First-principles data

Ba2AtBrF2 (space group P4mm) by r2SCAN+rVV10 -> field gradient Vzz (At) 5.46 ×10²¹ V/m², field gradient's asymmetry (At) 0.00, field gradient Vzz (Br) -4.70 ×10²¹ V/m², field gradient's asymmetry (Br) 0.00, quadrupole coupling size (Br) 35.1 MHz, highest NQR line (Br) 17.6 MHz
PrAgAs2 (space group Pnma) by r2SCAN -> field gradient Vzz (Ag) 0.19 ×10²¹ V/m², field gradient's asymmetry (Ag) 0.24
Ca2TiO4 (space group #14) by r2SCAN -> field gradient Vzz (Ti) 4.03 ×10²¹ V/m², field gradient's asymmetry (Ti) 0.32, quadrupole coupling size (Ti) 24.1 MHz, highest NQR line (Ti) 5.11 MHz
SrRhBi (space group P21/c) by r2SCAN+rVV10 -> field gradient Vzz (Bi) 41.2 ×10²¹ V/m², field gradient's asymmetry (Bi) 0.93, quadrupole coupling size (Bi) 421 MHz, highest NQR line (Bi) 65.0 MHz
RbCo2Se3 (space group #63) by r2SCAN -> field gradient Vzz (Rb) 1.61 ×10²¹ V/m², field gradient's asymmetry (Rb) 0.21, quadrupole coupling size (Rb) 5.19 MHz, highest NQR line (Rb) 2.61 MHz, field gradient Vzz (Co) -3.33 ×10²¹ V/m², field gradient's asymmetry (Co) 0.73
Li2Cu2HfS4 (space group #12) by r2SCAN -> field gradient Vzz (Li) 0.119 ×10²¹ V/m², field gradient's asymmetry (Li) 0.12, quadrupole coupling size (Li) 0.115 MHz, highest NQR line (Li) 0.058 MHz, field gradient Vzz (Cu) 0.86 ×10²¹ V/m², field gradient's asymmetry (Cu) 0.99
Ti6RhSn2 (space group P-62m) by r2SCAN -> field gradient Vzz (Rh) 18.5 ×10²¹ V/m², field gradient's asymmetry (Rh) 0.00, field gradient Vzz (Sn) 18.7 ×10²¹ V/m², field gradient's asymmetry (Sn) 0.00
La6IrP2S3 (space group #12) by r2SCAN+rVV10 -> field gradient Vzz (P) 0.82 ×10²¹ V/m², field gradient's asymmetry (P) 0.63